First-principles data

DFT-PBEsol predicts that randomly distributed substitutional Mg on Cu sites in Cu (Fm-3m, #225) (25.0 for every 100 atomic sites of the perfect crystal) (remark: the lattice partly rebuilt itself on relaxing; a cell changed shape, which a film might not allow) has a shortest distance from Mg to the nearest Mg of 2.64 Å, a shortest distance from Mg to the nearest Cu of 2.46 Å and a shortest distance from Cu to the nearest Cu of 2.31 Å.